According to rMS-RPBEl, Mg2MnCl6 (C2/m) (spins ferromagnetic) has a net magnetic moment μ of 0.56 μB/atom.
At the DFT (r2SCAN) level, UPt2In (Fm-3m) (remark: not the ground state) shows a net magnetic moment μ of 0.54 μB/atom.
At the hybrid DFT (HSE06) level, rhombohedral NaFeSb2O6 (R3) (on the lattice of NaFeBi2O6) shows a net magnetic moment μ of 0.50 μB/atom.
According to DFT (LDA), trigonal rhenium hexachloride (P-31m) (+2% biaxial strain in the (0001) plane, other dimensions held) has a net magnetic moment μ of 0.05 μB/atom.
At the DFT (r2SCAN) level, cubic chromium silver cadmium selenide (Cr4AgCdSe8) (F-43m) shows a net magnetic moment μ of 0.81 μB/atom.
At the MS1 level, rhombohedral Ti-Rh-Co-Sn compound TiRhCoSn (R3m) shows a net magnetic moment μ of 0.00 μB/atom.
At the hybrid DFT (HSE06) level, monoclinic nickel tungstate (P2/c) (at 4 GPa) shows a net magnetic moment μ of 0.33 μB/atom.
According to DFT (PBEsol), monoclinic Cr-Ga compound Cr7Ga3 (C2/m) (+4.5% uniaxial strain along [010], other dimensions held) (remark: doubtful) has a net magnetic moment μ of 0.27 μB/atom.